crystal; symmetry; system; method; remark; result
amorphous In-Ga-Zn-O (In:Ga:Zn = 1:3:6); -; O atom (bonded to 2 Ga and 1 Zn at 1.82 to 2.06 Å), no defects, quench #3; HSE06 on r²SCAN geometries; "such values missed their lab check; a learned potential made the glass"; ¹⁷O NMR quadrupolar coupling parameter C_Q 4.75 MHz
amorphous In-Ga-Zn-O (In:Ga:Zn = 1:3:2); -; "O atom (bonded to 1 In and 2 Ga; 2.87 Å from the defect) at an O vacancy (charge +2; the missing O was bonded to 2 In and 1 Ga; nearest metals Ga at 2.0 Å, Ga at 2.4 Å, In at 2.4 Å, In at 3.0 Å and Ga at 3.0 Å)"; DFT (r2SCAN); "such values missed their lab check; a learned potential made the glass; includes a lasting rearrangement of the glass"; "¹⁷O NMR quadrupolar coupling parameter C_Q 4.87 MHz; asymmetry parameter η of the electric field gradient tensor 0.08"
molybdenum (Mo); Im-3m, no. 229; point defect Br_i, lowest-energy site, Br coordinated by 5 Mo, host Mo pushed off lattice sites; DFT (r2SCAN); -; "ħω_min of the three Br normal modes (frozen host) 18 meV; ħω_2 of Br in the frozen host (ω1 ≤ ω2 ≤ ω3) 40 meV; highest of the three localised-mode energies of bromine (frozen host) 42 meV"
bulk cubic P-43m HfO2; -; -; r²SCAN on r²SCAN+rVV10 geometries; not checked against measurements; ΔE_tot w.r.t. the bulk P21/c phase 176.4 meV per cation
c-silicon; -; point defect Ru_i, charge +1, spin 1/2, about D2d symmetry, nucleus: Si with 4 Si at 2.35 Å, 5.95 Å from the atom with the most spin, mean of 4 alike; DD-PBE0 on HSE06 geometries; -; atomic spin population (Voronoi partitioning) 0.006 electrons
amorphous InGaZnO4 (cooled at 270 K/ps); -; "In atom (bonded to 5 O; 3.60 Å from the defect) at an O vacancy (charge +2; the missing O was bonded to 1 In, 1 Ga and 2 Zn; nearest metals In at 2.4 Å, Zn at 2.4 Å, Ga at 2.6 Å, Zn at 3.0 Å and Zn at 3.2 Å)"; HSE06 on r²SCAN geometries; "such values missed their lab check, which had only other elements; a learned potential made the glass; the sign means little, as η is near 1"; ¹¹⁵In quadrupolar coupling constant C_Q 218 MHz
Cl2 adsorbed on bare β-Ga2O3(010); -; coverage 0.73 per nm², reacted: split into Cl (on O) and Cl (on Ga), 1 Cl-Cl bond opened; ωB97M-V//r²SCAN+rVV10; "not checked against measurements; the surface is metastable, as it has a lower form; other products may be lower"; ΔE_ads, reactive, from the gas phase (exothermic < 0) -1.92 eV
NF3 on p(2×2)-O/Ru(0001), 0.25 ML O in hcp hollows; -; coverage 0.99 per nm², reacted: split into NF (on Ru) and 2 × F (on Ru), 2 F-N bonds opened; rev-vdW-DF2; "not checked against measurements; other products may be lower"; ΔE_ads, reactive, from the gas phase (exothermic < 0) -5.26 eV
amorphous In-Ga-Zn oxide (In:Ga:Zn = 2:1:3); -; "In atom (bonded to 6 O; 3.52 Å from the defect) at an O vacancy (charge 0; the missing O was bonded to 2 In and 1 Zn; nearest metals Zn at 1.7 Å, In at 1.9 Å, In at 2.1 Å, In at 3.3 Å and Zn at 3.5 Å)"; LAK on r²SCAN geometries; "such values missed their lab check, which had only other elements; a learned potential made the glass; it may ionize in a larger cell"; ¹¹⁵In quadrupolar coupling constant C_Q 142 MHz
aqueous cleavage of the In-O bond of In(OH)2(H2O)-OGa(OH)2(H2O) (a cluster model of an oxide of In, Ga, Zn or Sn, such as IGZO or ITO) by H2O2 (keeping its O-O bond); -; 3 additional explicit water molecules, 1 M etchant, pathway in which the metal first binds the incoming group; ωB97M-V/SMD//B3LYP-D4; "this method missed its lab check; the change with temperature is unreliable; the metal has fewer neighbors than in many solids, so may react far more easily than its film; the metal may hold too few waters; ωB97M-V's barriers on metals are below measured ones; forms with a further bridge, which can be much lower, were left out"; "Gibbs energy of activation at 80 °C taken as the largest increase from the reactants or any preceding minimum 43.8 kJ mol⁻¹; per-bond log10 TST rate (rate in s⁻¹) for 1 M etchant at T = 80 °C 6.4"
m-zirconia; -; point defect Ru_Zr, most stable configuration of each charge state; hybrid DFT (HSE06); "the supercell may bias an open shell's anisotropy; not checked against measurements"; "ΔEf (q = -1, EF = E_VBM) at a hydrostatic volume change ΔV/V0 = -1.5% -6 meV; ΔEf (q = -1, EF = E_VBM) at a hydrostatic volume change ΔV/V0 = +1.5% 31 meV; change in defect formation energy at -2% biaxial strain in the (001) plane for charge state -1, with the Fermi level at the VBM -24 meV; change in defect formation energy at +2% biaxial strain in the (001) plane for charge state -1, with the Fermi level at the VBM 48 meV; formation energy relative to the unstrained crystal at -1% strain under [100] uniaxial stress, charge -1, Fermi energy at the valence band edge 38 meV; formation energy relative to the unstrained crystal at +1% strain under [100] uniaxial stress, charge -1, Fermi energy at the valence band edge -34 meV"
isolated neutral Sn–Hf atom pair; -; lowest-energy electronic solution found, vs. two non-interacting atoms; scalar-relativistic Hartree-Fock; "not checked against measurements; lacks spin-orbit coupling, which matters here"; "interaction energy ΔE_int at 1.8 Å 12.20 eV; interaction energy ΔE_int at 2 Å 5.507 eV; interaction energy ΔE_int at 2.2 Å 2.011 eV; interaction energy ΔE_int at 2.4 Å -0.028 eV"
gas-phase reaction BiH2(nPr) → BiH2 + nPr; -; -; r²SCAN-D4//PBE0-D3(BJ); not checked against measurements; DH_298 (bond dissociation enthalpy) 173.2 kJ mol⁻¹
dried amorphous SiO2, with strained, exposed Si and 1.4 free OH per nm²; -; "F atom (in F2Hf; bonded to Hf; one of 2 alike) of reacted HfF4 (split into F2Hf (on O) and 2 × F (on Si)), coverage 0.69 per nm²"; r²SCAN ΔSCF on r²SCAN+rVV10 geometries; "not checked against measurements; one small patch, and a learned potential made the glass; the surface is metastable, as it has a lower form; other products may be lower"; "F 1s core-electron binding energy shift (ΔCEBE) relative to F bound to Hf in an isolated HfF4 molecule -1.68 eV; initial-state contribution to the F 1s core-level shift relative to F bonded to Hf in gas-phase HfF4 -0.78 eV; final-state effect on the F 1s core-electron binding energy shift from F bonded to Hf in gaseous HfF4 -0.90 eV"
clean α-Al2O3(0001) surface; -; "S atom (in SH; bonded to H, and to Al of the surface) of reacted H2S (split into SH (on Al) and H (on O)), areal coverage of 0.73 per square nanometer"; HSE06 ΔSCF on r²SCAN+rVV10 geometries; "not checked against measurements; other products may be lower"; S 2p3/2 chemical shift referenced to the sulfur atom bonded to 2 H in the free H2S molecule -3.26 eV
wurtzite gallium nitride; P6_3mc, no. 186; interstitial Zr diffusion, path: the lowest for long-range travel within one plane, charge +2; hybrid DFT (HSE06); "a rival form or path lies close; not checked against measurements"; "lowest eigenvalue of the saddle-point elastic dipole tensor relative to the orientation-averaged ground state (positive for lattice expansion) -5.9 eV; intermediate principal value of the saddle-point elastic dipole tensor relative to the orientation-averaged ground state (positive = expansive) -0.7 eV; highest principal value of the activation elastic dipole tensor (saddle point minus orientation-averaged ground state, positive for expansion) 5.0 eV"
the gas-phase reaction BiH2Ph → BiH + C6H6; -; -; ωB97M(2)//PBE0-D3(BJ); "not checked against measurements; the products need a change of spin"; HTS − H_reactants at 298 K, single step 121.8 kJ mol⁻¹
bare W(110); -; C atom (bonded to 3 H and C) of intact adsorbed EtSH, coverage 0.88 per nm²; RPBE ΔSCF on r²SCAN+rVV10 geometries; "not checked against measurements; at best metastable, as a reacted form is lower; a charge-transfer final state, so the main line may lie higher"; core-level C 1s binding-energy shift (relative to C bonded to 3 H and C in gaseous EtSH, after adding the adsorbate-free surface's work function) -0.83 eV
bare Cu(111); -; "reaction HfCl4 → HfCl3* + Cl* at a full inhibitor layer of 2,2,6,6-tetramethyl-3,5-heptanedione (enol) (bound by Hthd → C11H19O2* + ½ H2; 1.3 per nm²), 1.48 nm² cell, gas at 10 Pa"; transition-state theory on r²SCAN+rVV10; "not checked against measurements; an unconfirmed saddle; includes a rearrangement of the surface; the inhibitors move aside, over an unknown barrier; with estimated vibrations"; "log10(k_rev/s⁻¹) at 250 °C 8.7; log10 of the reactive sticking probability at 250 °C 0.0"
interstitial O in a stack of monoclinic HfO2(010) between TiN(001) electrodes; -; 4.1 Å from the electrode's outer plane at interface 1, in the monoclinic HfO2, 9.4×10¹³ per cm²; hybrid DFT (HSE06); "one site in one model; includes another atom's leaving its site; includes a wider rearrangement of the stack; only one void was searched; not checked against measurements"; formation energy with the electron reservoir at the electrode Fermi level and O2 molecules as the atomic reservoir -6.06 eV
As-doped 2H-MoTe2 (P63/mmc) with 2.08% of Te sites substituted (5.4×10²⁰ cm⁻³); -; layered bulk crystal, periodic neutral dopants, pristine r2SCAN+rVV10 cell, no SOC; TASK on r²SCAN+rVV10 geometries; not checked against measurements; "energy of the conduction valley at K relative to the band edge (undoped host) 0.027 eV; change on doping in the energy of the conduction valley at K relative to the band edge -0.023 eV; depth of the valence valley at K below the valence band edge (undoped host) 0.038 eV; change on doping in the depth of the valence valley at K below the valence band edge 0.093 eV"
reaction CoCp(CO)2* → Co(cyclo[CCHCHCHCH])(CO)2* + H* on Co/Si-terminated CoSi(100); -; -; harmonic transition-state theory on r²SCAN+rVV10//rev-vdW-DF2; "the same calculation in rev-vdW-DF2 missed its lab check on barriers; the slab's lower magnetic state isn't used"; "log10 of the forward rate coefficient in s⁻¹ at 200 °C 13.0; log10 of the forward rate coefficient in s⁻¹ at 300 °C 13.1; log10 of the forward rate coefficient in s⁻¹ at 400 °C 13.0; log10 of the reaction probability per incident gas molecule at 300 °C 0.0"
wurtzite ZnO with 25% Be on the cation sublattice; -; (0001) film, 0% biaxial strain, one Zn36Be12O48 SQS; DFT (r2SCAN); not checked against measurements; "a-axis lattice constant 3.097 Å; lattice constant c 4.989 Å"
isolated neutral Zn–Ge atom pair; -; lowest-energy electronic solution found, interaction potential in units of the bare nucleus–nucleus Coulomb energy; scalar-relativistic r²SCAN; not checked against measurements; "screening function at r = 2 Å -3.77e-05; screening function at r = 2.2 Å -0.000142"
anatase TiO2; I41/amd; vacancy of Ti next to interstitial H, charge -3, C1 symmetry, local vibrational mode: the 2nd highest of 2, a bend or wag of H across its bond to O; RPBE at r²SCAN's lattice; -; wave number within the harmonic approximation 998 1/cm
clean RuAl(110) slab; -; "surface Ru atom (bonded to 6 Al and 4 Ru, and to B and Cl of the adsorbate; 0.1 Å above the adsorbate-free surface's top heavy atom; one of 2 alike) beside reacted BCl3 (split into BCl2 (on Ru) and Cl (on Al and Ru)), areal coverage of 1.00 per square nanometer"; RPBE ΔSCF on r²SCAN+rVV10 geometries; "its lab check passed, but had no case like this; its calibration, in a metal, may not carry over; other products may be lower"; Ru 3d5/2 BE (vs. EF, one-point calibration to experiment) 278.95 eV
gaseous Mo(NtBu)2Br; -; name: bromobis(tert-butylimido)molybdenum; ωB97M-V//ωB97X-D3(BJ); -; "Mo 4d contribution to the orbital occupied by the extra electron at the optimized anion geometry 69 %; Mo 5s contribution to the orbital occupied by the extra electron at the optimized anion geometry 24 %; r.m.s. radius of the attached electron's orbital in the geometry-optimised anion 1.6 Å"
MoSi2; I4/mmm; Ni migration by the vacancy mechanism, on Mo's site, paired with a vacancy of Mo; DFT (r2SCAN); "not checked against measurements; an upper bound; activation energies built on it missed their lab check"; "migration energy in the (001) plane 6.15 eV; upper bound on the migration barrier for three-dimensional diffusion 6.40 eV; highest saddle-point energy for solute jumps, relative to the most stable solute–vacancy pair 2.90 eV"
the gas-phase reaction Ca(OiPr)2 → Ca(OiPr) + OiPr; -; -; a collision-limit estimate on ωB97M(2)//PBE0-D3(BJ); not checked against measurements; "log10 of an upper bound on the high-pressure rate constant in s⁻¹ at 200 °C -25.7; log10 of an upper bound on the high-pressure rate constant in s⁻¹ at 300 °C -18.0; log10 of an upper bound on the high-pressure rate constant in s⁻¹ at 400 °C -12.5"
the transition state of the gas-phase silylation NiCl2 + SiH4 → Ni(SiH3)Cl + HCl; -; triplet path; ωB97X-D3(BJ); -; "magnitude of ν_imag 441 1/cm; length of the additional Ni-H bond between the two reactants 1.82 Å; Mayer bond order of the additional Ni–H bond between the two reactants 0.18; net charge of the first reactant fragment from Hirshfeld population analysis -0.06 e; spin density summed over the first reactant's atoms 1.79"
clean Ru(0001) vs. AlN(0001) with 75% of the surface Al atoms terminated by NH2 and 25% by NH3; -; "initial uptake of tricarbonyl(trimethylenemethane)ruthenium after the inhibitor acetylacetone (enol) (100 Pa; a full layer wherever it stays), partial pressure of the precursor: 10 Pa"; transition-state theory on rev-vdW-DF2//r²SCAN+rVV10 (no better than guessing on published processes); "this method missed its lab check on sticking probabilities; first steps on ideal surfaces, not a film's selectivity; this approach missed its lab check on selectivity; uptake on AlN may be too low; uptake on Ru(0001) is rough"; "log10 of the uptake rate ratio of Ru(0001) to AlN at 150 °C 9.0; log10 of the uptake rate ratio of Ru(0001) to AlN at 250 °C 7.1; log10 of the uptake rate ratio of Ru(0001) to AlN at 350 °C 5.8"
dissociative electron ionisation of an isolated CCl3I molecule giving neutral CCl3, I⁺ and 2 outgoing electrons; -; -; PBE0-D3(BJ)//ωB97X-D3(BJ); -; thermochemical onset at 0 K 11.87 eV